Simulation summary

With MACE-MPA-0 (machine-learned potential), we obtain for the tantalum niobium phosphide TaNbP₂ in Pmm2 (biaxially strained by -1.5% in the (010) plane, cell otherwise fixed) a total energy per atom referenced to zero strain of 11.34 meV atom⁻¹ and an average in-plane normal stress (+ tensile, − compressive) of -8.280 GPa. With PET-MAD-S 1.6+D3(BJ) (machine-learned potential), we obtain for the indium yttrium nitride InYN₂ in R3m (remark: without LO-TO splitting) a highest optical phonon frequency at Γ of 571 1/cm. Calculations on the scandium platinum tin antimonide Sc₂Pt₈SnSb in R3m (external pressure of 3 GPa) with PET-OMat-S (machine-learned potential) yield a cell volume per atom of 17.9 A^3/atom. Calculations on intermetallic RhCo₃Ni₄Al₈ in P4/mmm (uniaxial strain ε = +2.4% along [001]) with DFT-LDA yield a DOS near E_F (about ±0.4 eV) of 0.487 states/eV per atom, a total energy per atom referenced to zero strain of 1.415 meV atom⁻¹ and a uniaxial stress (tension positive) of 1.876 GPa.